Calculated properties

Formula	Symmetry	System	Method	Remark	Isotropic component of the germanium-73 hyperfine tensor [MHz]	Anisotropic ⁷³Ge hyperfine coupling constant b (A∥ = a + 2b) [MHz]
diamond-cubic Ge	Fd-3m	S on Ge's site next to a vacancy of Ge, at the measured lattice, charge +1, spin 1/2, about Cs symmetry, nucleus: Ge with 4 Ge at 2.45 to 2.46 Å, 4.16 Å from the atom with the most spin	PBEsol on HSE06 geometries	probably depends on the cell's size; sensitive to the k-mesh; rough, as it's sensitive to the k-mesh; the isotropic part lacks core polarization	-4.77	-1.75
wurtzite GaN	P63mc	Cd on Ga's site next to Ge on Ga's site, charge +1, spin 1/2, about C1 symmetry, nucleus: Ge with 4 N at 1.83 to 1.89 Å, part of the defect, 3.92 Å from the atom with the most spin	DD-PBE0 on HSE06 geometries	the isotropic part lacks core polarization	0.84	-0.03
alpha-quartz GeO2	P3121	Mg on Ge's site, charge -1, spin 1/2, about C2 symmetry, nucleus: Ge with 4 O at 1.74 to 1.76 Å, 1.74 Å from the atom with the most spin, mean of 2 alike	r2SCAN on HSE06 geometries	the isotropic part lacks core polarization	15.8	-0.20
wurtzite aluminium nitride	-	germanium substituting for aluminum paired with silicon substituting for aluminum, charge +1, spin 1/2, about Cs symmetry, nucleus: Ge with 4 N at 1.93 to 2.24 Å, part of the defect and with the most spin	r2SCAN on HSE06 geometries	this charge is never the stable one; the isotropic part lacks core polarization	-713	-8.65
zinc-blende SiGe	F-43m, cubic	gallium substituting for silicon paired with a silicon vacancy, an ordered alloy, charge 0, spin 1/2, about C1 symmetry, nucleus: Ge with 2 Si at 2.43 to 2.45 Å and 1 Ga at 2.56 Å, 3.63 Å from the atom with the most spin	PBEsol on HSE06 geometries	the isotropic part lacks core polarization	-40.6	-2.16
monoclinic gallium sesquioxide	-	germanium substituting for gallium paired with magnesium substituting for gallium, charge +1, spin 1/2, on the Ga site with 4 O at a mean 1.84 Å and the Ga site with 6 O at a mean 2.00 Å, about C1 symmetry, nucleus: Ge with 4 O at 1.73 to 1.77 Å, part of the defect, 3.71 Å from the atom with the most spin	PBEsol on HSE06 geometries	the isotropic part lacks core polarization	0.35	-0.05
alpha-quartz silicon(IV) oxide	-	gallium substituting for silicon paired with germanium substituting for silicon, charge +1, spin 1, about C1 symmetry, nucleus: Ge with 4 O at 1.70 to 1.83 Å, part of the defect, 1.83 Å from the atom with the most spin	HSE06	the isotropic part lacks core polarization	7.76	0.20
alpha-aluminum(III) oxide	-	germanium substituting for aluminum paired with zirconium substituting for aluminum, charge -1, spin 1/2, about C3 symmetry, nucleus: Ge with 3 O at 2.00 to 2.01 Å, part of the defect and with the most spin	HSE06	the isotropic part lacks core polarization	-199	-27.0